Simulation summary

At the HSE06 level, a neutral Sb-on-As antisite defect (site 1 of 2) in Ga6PAs2Sb3 (space group P3m1) (36-atom cell) shows a theoretical energy gap between occupied and unoccupied states of 0.106 eV. According to HSE06, Sn2Ge6Se3Te5 (space group Pm) has a theoretical energy gap between occupied and unoccupied states of 0.000 eV. At the PBEsol level, YP5 (space group P21/m) shows a theoretical energy gap between occupied and unoccupied states of 0.000 eV. According to PBEsol, a neutral vacancy on the As sublattice in Nb4AsP3 (space group Pc) (32-atom cell) (remark: doubtful) has a theoretical energy gap between occupied and unoccupied states of 0.000 eV. At the HSE06 level, a vanadium atom occupying a Si lattice site in chalcopyrite zinc silicon diarsenide (space group I-42d) (1 in 8) shows a theoretical energy gap between occupied and unoccupied states of 0.829 eV, a net μ_spin per cell of 1 μ_B and a maximum site-projected spin moment of 1.325 μ_B. According to BLYP, a neutral As vacancy (next to 1 B and 3 Ga) in GaBAs2 (space group P3m1) (36-atom cell) has a theoretical energy gap between occupied and unoccupied states of 0.000 eV. At the HSE06 level, TiV3O8 (space group Pm) shows a theoretical energy gap between occupied and unoccupied states of 2.257 eV and a maximum site-projected spin moment of 0.823 μ_B. At the HSE06 level, a neutral Zr vacancy (site 2 of 2) in ZrO2 (space group C2/m) (36-atom cell) shows a theoretical energy gap between occupied and unoccupied states of 2.197 eV. According to LDA, a neutral vacancy on the In sublattice (site 2 of 6) in In6NP2As3 (space group P1) (24-atom cell) has a theoretical energy gap between occupied and unoccupied states of 0.000 eV. At the PBEsol level, a Zr atom occupying an Al lattice site (13-fold site) in Fe3Al2Si3 (space group P-1) (1 in 8) shows a theoretical energy gap between occupied and unoccupied states of 0.000 eV. According to LDA, a Cd atom occupying an Al lattice site (site 1 of 2) in In3AlAs4 (space group Pm) (1 in 4) has a theoretical energy gap between occupied and unoccupied states of 0.000 eV. According to optB88-vdW, a Mg atom occupying an In lattice site (site 2 of 4) in In4AlAsSb4 (space group P1) (1 in 12) has a theoretical energy gap between occupied and unoccupied states of 0.000 eV. According to SOGGA, a neutral vacancy on the Sb sublattice (site 4 of 4) in In2Al5Sb7 (space group I-4m2) (28-atom cell) has a theoretical energy gap between occupied and unoccupied states of 0.000 eV. According to r2SCAN0, a Fe atom occupying an Ag lattice site in chalcopyrite silver indium ditelluride (1 in 8) has a theoretical energy gap between occupied and unoccupied states of 1.282 eV, a net μ_spin per cell of 3 μ_B and a maximum site-projected spin moment of 2.963 μ_B. At the DD-PBE0 level, a neutral P-on-Ga antisite (site 3 of 8) in Ga8P5As3 (space group P3m1) (48-atom cell) shows a theoretical energy gap between occupied and unoccupied states of 0.573 eV. According to HSEsol, neutral H at an interstitial site in Zn5S4Te (space group I-4) (30-atom cell) has a theoretical energy gap between occupied and unoccupied states of 1.277 eV, a net μ_spin per cell of 1 μ_B and a maximum site-projected spin moment of 0.406 μ_B.